Calculated properties

Tl2O in R-3m, #166; r2SCAN+rVV10; D_calc 10.36 g/cm3; formation energy with respect to competing phases -82 meV per atom; E_coh 3.20 eV per atom; vs experiment: density = 10.36 g/cm³ (rhombohedral), cohesive energy = 2.69 eV per atom (heats of formation)
Na4FeO3 in Cc; r2SCAN; maximum local moment m_max 3.19 Bohr magnetons; μ_0M_s 0.00 T; FM stabilisation energy against the most favourable competing order -13 meV per magnetic atom